Computed values

magnesium difluoride (MgF2) (space group No. 136), rutile structure, uniaxial tensile stress along [110]; DFT (r2SCAN); distance between the Mg-F neighbours that the load stretches most (at 0% tensile strain) 1.975 Å; distance between the Mg-F neighbours that the load stretches most (at 1% tensile strain) 1.994 Å; distance between the Mg-F neighbours that the load stretches most (at 2.5% tensile strain) 2.025 Å; distance between the Mg-F neighbours that the load stretches most (at 5% tensile strain) 2.080 Å; distance between the Mg-F neighbours that the load stretches most (at 7.5% tensile strain) 2.141 Å